Calculations on a perovskite cell of 8 BaTiO$_3$ units with co-substitution of 4 Ba by Ca and 4 Ti by Hf (one SQS supercell relaxed to zero stress, P1 symmetry, pseudocubic a ≤ b ≤ c) with DFT (PBEsol) (remark: not checked against measurements; the perovskite cell's tilts and polarity may come from its cation order) yield a maximum deviation of the cell angles from 90° of 0.1 °.
Calculations on the recoil ejection of O from the surface of initially bare cubic TaN(100), then modified (added O: 7.8 per nm²) (11.1 eV O recoil perpendicular to and away from the surface, outermost site, 2 O–Ta surface bonds, cell area 0.77 nm², 0 K, one run) with r²SCAN molecular dynamics yield a normal kinetic energy of the O atom at 4.75 fs of 9.75 eV, a normal kinetic energy of the O atom at 10.06 fs of 6.86 eV, a normal kinetic energy of the O atom at 15.41 fs of 4.53 eV, a normal kinetic energy of the O atom at 23.36 fs of 2.89 eV, a normal kinetic energy of the O atom at 32.78 fs of 2.09 eV and a normal kinetic energy of the O atom at 43.34 fs of 1.64 eV.
Calculations on an O atom (bonded to H and C; donating an H bond to Cl) of intact adsorbed HCOOH on chlorinated monoclinic HfO2(-111), with 2.3 terminal Cl and 6.9 bridging Cl per nm² (coverage 0.76 per nm²) with HSE06 ΔSCF on r²SCAN+rVV10 geometries (remark: its lab check passed, but had no case like this) yield an O 1s core-level binding energy (CLBE, from the surface's pre-adsorption vacuum level, aligned to one measured peak) of 540.19 eV and a XPS chemical shift of O 1s from the substrate component of 3.14 eV.
With HISS, we obtain for a nitrogen dangling bond with three Ga neighbours plus an added F atom, near the interface of an Al$_2$O$_3$ on GaN(0001) stack (1.2 Å inside GaN from interface 2, Al$_2$O$_3$/GaN on the (000-1) N face) (remark: one site in one model; the site was built around H, so may be tight; a lower structure may be missing; the passivant doesn't stay bonded at the defect; the defect moves or rebonds away from this site; its depth differs with its charge; not checked against measurements) a passivation reaction energy E$_r$ (products minus reactants) using F$_2$ molecules as the reference, with the Fermi level halfway between the GaN band edges of -2.58 eV and a reaction energy of passivation by HF with 1/2 H$_2$ released (negative if exothermic), E$_F$ at mid-gap of GaN of 0.46 eV.
With r²SCAN+rVV10, we obtain for a short-circuited capacitor of tetragonal P42/nmc HfO$_2$(100) with Ta-terminated TaN(111) electrodes (8 cation planes thick, clamped to the polar phase's lattice, pseudocubic indices, fourfold axis in the plane along the polar phase's long axis, rock-salt TaN strained to fit the film, abrupt single-domain model, at the narrower of its two interfaces) (remark: not checked against measurements; an electrode reconstructed; the film reconstructed here) a d$_{int}$ (last cation plane of the film to first plane of the electrode) of 2.66 Å, a corrugation of the electrode plane nearest the film of 0.20 Å, an electrode Bader charge (half nearest the interface) of 4.54 e/nm², a mean O Bader charge (outermost O sites of the film) of -1.35 e and a maximum height of the film's O atoms above its outermost cation plane of 1.49 Å.
With r2SCAN meta-GGA, we obtain for an O atom (bonded to 3 In; 3.11 Å from the defect) at an O vacancy holding one H (charge -1; as H on metal; the missing O was bonded to 1 In and 2 Ga; nearest metals Ga at 1.8 Å, In at 2.1 Å, Ga at 2.4 Å, In at 3.0 Å and Ga at 3.6 Å) in amorphous oxide of In and Ga in the atomic ratio 1:2 (remark: such values missed their lab check; a learned potential made the glass; it may ionize in a larger cell; metals trap two of the electrons, and in HSE06 such forms are almost never as stable as charge +1) a ¹⁷O C_Q of 3.53 MHz and an asymmetry parameter of the nuclear quadrupole interaction of 0.39.
Calculations on HI* dissociation into H* and I* on CH$_3$-covered Ru(0001) (CH$_3$ coverage 6.9 nm⁻²) (slab area 1.02 × 10⁻¹⁴ cm² per cell) with harmonic transition-state theory on optB88-vdW//rev-vdW-DF2 (remark: the same calculation in rev-vdW-DF2 missed its lab check on clean surfaces' barriers; the saddle has no imaginary mode on a rigid slab; any barrier to entering the layer is left out; the saddle is mainly another motion than the bond's breaking) yield a base-10 logarithm of the reaction probability per incident gas molecule at 300 °C, if not blocked by the layer of -2.3.
With ωB97M-V/SMD//B3LYP-D4, we obtain for the aqueous cleavage of the Si-N bond of Si(NH2)2-NH in the ring Si(NH2)2NH(SiH2NH) (a cluster model of silicon nitride) by water (helped by H3PO4) (3 further explicit waters, etchant at 1 mol/L, associative path) (remark: this method missed its lab check; in ωB97M-V/SMD it lies below a neighboring minimum, so is no barrier from that side) a Gibbs free energy of the second transition state (H transfer) relative to the separated reactants at 25 °C of -5.4 kJ/mol, a Gibbs free energy change at 25 °C from the separated reactants to transition state 4 (H-transfer step) of -56.6 kJ/mol and a G(TS5) − G(separated reactants) for H transfer at 25 °C of -79.6 kJ/mol.
With DD-PBE0 on HSE06 geometries, we obtain for Ag on Ge's site in rutile GeO2 in P42/mnm (charge -1, spin 1, about D2h symmetry, nucleus: Ge with 6 O at 1.82 to 1.92 Å, 3.46 Å from the atom with the most spin, mean of 4 alike) a ⁷³Ge NQCC (eQV_zz/h) of 30.5 MHz and an atomic spin population (Voronoi partitioning) of 0.002 electrons.
With ωB97M-V/SMD//B3LYP-D4, we obtain for Si–N bond cleavage in SiF$_3$-N(CH$_3$)$_2$ (a cluster model of SiCN) by OH⁻ in aqueous solution (associative pathway, 3 additional explicit waters, etchant concentration 1 mol/L) (remark: this method missed its lab check) a ΔE$_{el}$(separated reactants → reactant complex) of -21.7 kJ/mol, a ΔE$_{elec}$ of TS1 (Si–O formation, H transfer) vs. separated reactants of -19.4 kJ/mol, an E$_{el}$(INT1, adduct) − E$_{el}$(separated reactants) of -135.4 kJ/mol, a ΔE(TS2, H transfer) relative to separated reactants of -108.3 kJ/mol, a ΔE$_{elec}$ of INT2 (adduct) vs. separated reactants of -129.9 kJ/mol and an E(TS3) − E(separated reactants) for the step with 2 H transfers of -121.2 kJ/mol.
With r²SCAN-D4/SMD//B3LYP-D4, we obtain for the aqueous cleavage of the Si-C bond of SiF3-C(SiH3)3 (a cluster model of SiC or SiCO) by F⁻ (3 further explicit waters, etchant at 1 mol/L, associative path) (remark: this method missed its lab check; no saddle was found, so a constrained structure stands in for it; in ωB97M-V/SMD it lies below a neighboring minimum, so is no barrier from that side) a G(TS1) − G(separated reactants) for Si–F formation at 25 °C of 35.0 kJ/mol.
With r²SCAN-D4/SMD//B3LYP-D4, we obtain for the aqueous cleavage of the Si-H bond of SiH(OH)2-H by HF2⁻ (3 further explicit waters, etchant at 1 mol/L, associative path) (remark: this method missed its lab check) a Gibbs free energy of activation ΔG‡ at 25 °C for the greatest climb from the reactants or any previously reached minimum of 37.4 kJ/mol and a log10 of the reaction rate per bond in 1/s from the Eyring equation at 25 °C with 1 M etchant of 6.2.
With detailed balance with unit sticking on RPBE//rev-vdW-DF2, we obtain for adsorbed Al(CH$_3$CH(CH$_2$)CH$_3$)2Cp on the aluminum-terminated (100) face of NiAl (remark: the same calculation in rev-vdW-DF2 missed its lab check on binding energies; a bond is so stretched that an adsorbate may be little more than its pieces; an adsorbate's ring lies on the surface, and has nearly left its metal) a log10 k$_{des}$ (s⁻¹) at 200 °C of 11.1, a log10 k$_{des}$ (s⁻¹) at 300 °C of 12.8 and a log10 k$_{des}$ (s⁻¹) at 400 °C of 13.9.
With ωB97M-V//r²SCAN+rVV10, we obtain for the reaction Mn(PF3)* + PF3(g) → Mn(PF3)2* at a top Mn atom (originally bonded to 5 Cl) on MnCl2(10-14) (1.58 nm² cell) (remark: not checked against measurements; a state may be metastable) an energy change on ligand uptake of 0.47 eV.
Calculations on an In atom (bonded to 6 O; to 5 O without the defect; 2.54 Å from the defect) at interstitial H (charge -1; as a hydroxyl; nearest metals In at 2.4 Å, In at 2.5 Å, In at 2.7 Å, In at 2.9 Å and In at 2.9 Å) in In$_2$O$_3$ with an amorphous structure with LAK on r²SCAN geometries (remark: such values missed their lab check, which had only other elements; a learned potential made the glass; it may ionize in a larger cell; metals trap two of the electrons, and in HSE06 such forms are almost never as stable as charge +1; includes a lasting rearrangement of the glass) yield a ¹¹⁵In nuclear quadrupole coupling constant (C_Q) of 269 MHz.
Calculations on an intermediate of the gas-phase protolysis Ru(CH2CHCH2)2(cod) + HI → Ru(CH2CHCH2)(cod)I + CH3CHCH2 (singlet, whose only reacting bonds are the old Ru-C and the new H-C; cod: 1,5-cyclooctadiene) with PW6B95-D3(BJ)//ωB97X-D3(BJ) (remark: not checked against measurements) yield an enthalpy minus the summed enthalpies of the isolated reactants, all at 298 K of 16.9 kJ/mol.